Computed values

interstitial F at the asymmetric 70° grain boundary (10 -6 -4 1)/(8 -6 -2 -9) in hcp Ru, site ranked 1 of 79 from the most stable by a learned potential, 0.99 solute atoms per nm²
functional: RPBE
remark: not checked against measurements; the solute changed the boundary's structure
segregation energy from its most stable site in bulk Ru (negative if bound): -2.46 eV